Computed values

The (0 2 1) face of Al2NiSc [Cmcm] (spin-unpolarized) was studied in r²SCAN, where its surface energy equals 1.83 J/m2.
Within r2SCAN+U, Cs3Fe3Ru4O16 [P-43m] is found to have a crystallographic density D_x of 3.94 g/cm³ and a ΔE vs. competing phases of 20 meV atom⁻¹.